Task: estimate the DFT (PBEsol) result for Rb2VI3F in Immm (on the lattice of K2VI3F).
Answer: lowest ω_opt(Γ) (< 0 if imaginary) 27.94 cm-1